DFT results

r2SCAN meta-GGA run on lead magnesium oxide PbMg2O4 (P4122, no. 91) finished: density = 6.21 g/cm³, cohesive energy = 4.61 eV/atom